{"formula": "AlIn2GaAs4", "sg": "P-42m, No. 111", "case": "+0.8% axial strain in the [001] direction", "xc": "PBEsol", "lowest optical phonon at the zone centre (negative if imaginary) [cm⁻¹]": 47.98}
{"formula": "NbMoAl10", "sg": "P312", "xc": "vdW-DF-cx", "formation energy [eV per atom]": -0.22}
{"formula": "Zr2CrSi6", "sg": "C222, No. 21", "case": "ε_biax = -1.2% in the (100) plane", "xc": "MACE-MPA-0 (machine-learned potential)", "volume [Å³ per atom]": 14.8}
{"formula": "TaVFe2", "sg": "P4/mmm, No. 123", "xc": "PBE", "computed band gap [eV]": 0.00}
{"formula": "TaMoC2", "sg": "R-3m", "xc": "PBE", "volume [Å³ per atom]": 10.8}
{"formula": "MoSnS2Se2", "sg": "P3m1", "xc": "rev-vdW-DF2", "formation energy [eV per atom]": -0.42}
{"formula": "CdAl2", "sg": "P-3m1, No. 164", "xc": "LDA", "computed band gap [eV]": 0.00}
{"formula": "Ge3Si3N8", "sg": "C2", "case": "-4.5% uniaxial strain along [001]", "xc": "PBEsol", "longest distance from N to its first shell of neighbours [Å]": 1.871, "mean transverse strain [%]": 1.589}
{"formula": "Cd5SeTe4", "sg": "R3m", "xc": "PBEsol", "volume [Å³ per atom]": 33.0}
{"formula": "AgCuCr2O4", "sg": "C2/m", "xc": "PBEsol", "formation energy [eV per atom]": -1.38}
{"formula": "Al4PAs3", "sg": "Pmm2, No. 25", "case": "ε_biax = -2.4% in the (001) plane", "xc": "PBEsol", "remark": "doubtful", "hole mass (harmonic mean over directions) [m_e]": 0.405}
{"formula": "Cs2BaHfS4", "sg": "P-3m1, No. 164", "xc": "PET-OMat-S (machine-learned potential)", "bulk modulus [GPa]": 24}